DFT results

formula; case; functional; remark; result
monoclinic ZrO2; Al–Ge complex (Al_Zr–Ge_Zr), most stable configuration of each charge state; r²SCAN; "its two charges lie on unlike sites or axes; not checked against measurements"; "transition level above valence band (-1/-3) 3.15 eV; pressure coefficient of the transition level's height above the valence band (-1/-3) 43 meV/GPa; pressure coefficient of the transition level's depth below the conduction band (-1/-3) -42 meV/GPa"
amorphous In-Ga-Zn oxide (In:Ga:Zn = 2:3:1); "Ga atom (neighbours O at 1.82, 1.82, 1.85 and 1.88 Å; nearest metal Zn at 2.95 Å; 2.29 Å from the defect) at interstitial H (charge +1; as a hydroxyl; nearest metals Ga at 2.3 Å, Ga at 2.5 Å, Ga at 2.5 Å, Ga at 2.9 Å and Zn at 3.0 Å)"; HSE06 ΔSCF on r2SCAN geometries; "not checked against measurements; a learned potential made the glass; includes a lasting rearrangement of the glass; without the cell's charged background, about 0.2 eV higher per unit of positive charge"; core-level Ga 2p binding-energy shift (relative to its element's mean in the defect-free film) 0.56 eV